Task: estimate the r²SCAN result for rhombohedral BiBa2SbO6 (-0.5% biaxial strain in the (0001) plane).
Answer: median optical transition energy 7.666 eV, strain energy E_s 0.650 meV/atom and average in-plane stress (tensile positive) -1.133 GPa

Q: What does mBJ give for akimotoite (MgSiO3) [R-3]?
A: The median optical transition energy is 15.81 eV.

Task: estimate the SCAN+rVV10 result for K2Hf2O5 [C2/m].
Answer: median optical transition energy 9.664 eV

Task: estimate the r2SCANh result for strontium chromate [Pnma] (on the lattice of BaCrO4).
Answer: median optical transition energy 7.177 eV

Task: estimate the GW (G0W0 from r2SCAN) result for Cs3SF [Pm-3m] (on the lattice of Rb3SF) (remark: doubtful: the result may have an error that comes from the set-up or the analysis).
Answer: median optical transition energy 9.734 eV

Q: What does mBJ give for Cd3ZnSeTe3 [P3m1]?
A: The median optical transition energy is 5.114 eV.

Q: What does r2SCAN+D3(BJ) give for beta-gallium selenide [P63/mmc]?
A: The median optical transition energy is 5.113 eV.

Q: What does SCAN give for LuSeH [P-6m2]?
A: The median optical transition energy is 5.641 eV.